Computed values

## Pb2Ti3O8 [P-1], Ga substituting for Pb, 1 in 4
vdW-DF-cx results
net spin moment of the cell: 0.998 μB
largest spin moment on one atom: 0.499 μB

## CdHg4Zn3S8 [P3m1], neutral Hg vacancy (site 2 of 4), 48-atom cell
r2SCAN+D3(BJ) results
remark: doubtful: the moment doesn't fit the electron count, so bands are partly filled on this k-mesh
net spin moment of the cell: 0.657 μB
largest spin moment on one atom: 0.105 μB

## BiLaRb2Se4 [P2/m], Ge at the Bi position (GeBi), substitution level 1/4
DFT-PBEsol results
net spin moment of the cell: 0.918 μB
largest spin moment on one atom: 0.150 μB

## ordered Zr0.75Ti0.25O2 [Cmmm], Bi at the Zr position (BiZr) (site 1 of 2), substitution level 1/6
DFT-PBEsol results
remark: doubtful
net spin moment of the cell: 0.500 μB
largest spin moment on one atom: 0.074 μB

## Ga3NP2 [I-4m2], neutral Ga self-interstitial (Ga(i)), 30-site supercell
mTASK results
net spin moment of the cell: 1 μB
largest spin moment on one atom: 0.140 μB

## PtFe3N [R-3m], O at the N position (ON), substitution level 1/7
DFT-HSE06 results
net spin moment of the cell: 66.75 μB
largest spin moment on one atom: 3.354 μB

## GaCrCu2O4 [C2/m], Pb at the Cu position (PbCu), substitution level 1/8
DFT-r2SCAN results
remark: doubtful
net spin moment of the cell: 0.000 μB
largest spin moment on one atom: 2.545 μB

## GaNiLa2O6 [C2/m], neutral Ga-site vacancy (VGa), 40-site supercell
DFT-PBEsol results
remark: doubtful: the moment doesn't fit the electron count, so bands are partly filled on this k-mesh
net spin moment of the cell: 0.778 μB
largest spin moment on one atom: 0.146 μB